DFT results

Compound  Space group  Theory  Result
tetragonal Ru-Zn compound RuZn₈  I4/mmm  r²SCAN  incompressibility 117 GPa
Ba2Ni3O8  C2/m  r2SCAN + spin-orbit coupling  valence-band spin splitting 0.00 meV; valence-band spin-splitting constant 0.00 eV Å; CB spin splitting 0.00 meV; conduction-band spin-splitting coefficient α 0.00 eV Å
Ta2NbRh  Fm-3m  r²SCAN  Ta 5d partial density of states at the Fermi level per eV per Ta atom 0.42; Nb 4d partial density of states at the Fermi level per eV per Nb atom 0.29; Rh 4d partial density of states at the Fermi level per eV per Rh atom 0.54
monoclinic YAtBr₂  C2/m  r2SCAN+rVV10 shifted to the HSE06 gap  photon energy at which the direct absorption coefficient reaches 1 μm⁻¹ 4.13 eV; theoretical optical absorption onset relative to E_g 0.32 eV; photon energy at which the direct absorption coefficient reaches 10 μm⁻¹ 4.20 eV; direct absorption coefficient at 589 nm 0.00 per μm; ideal solar cell efficiency for a 0.5 μm thick absorber with direct absorption only 0.0 %